DFT results

We ran LC-ωPBE-D3(BJ)/SMD//B3LYP-D4 on the aqueous oxidation of the Ge-H bond of Ge(SiH3)3-H (a cluster model of SiGe) by H2O2 (3 further explicit waters, etchant at 1 mol/L, one-step oxidation) (remark: this method missed its lab check; B3LYP-D4 and ωB97M-V disagree, so the saddle may be misplaced; ωB97M-V's barriers for Ge and SiGe are far above those from measured etch rates) and found that its Gibbs energy barrier at 25 °C (largest rise from the reactants or any minimum reached first) is 183.8 kJ/mol and its log10 of the Eyring rate per bond in s⁻¹ (25 °C, 1 mol/L of etchant) is -19.4.